Computed values

crystal & space group & case & functional & distance from Pt to Si (the 2nd nearest Si) [Å] & stretching force constant between Pt and Si (the 2nd nearest Si) [eV/Å²] & distance from Pt to Si (the 3rd nearest Si) [Å] & stretching force constant between Pt and Si (the 3rd nearest Si) [eV/Å²] \\
\hline
4H-SiC & P63mc & Pt interstitial (Pt_{i}), 4H polytype, neutral & r²SCAN & 2.26 & 13.3 & 2.29 & 11.5 \\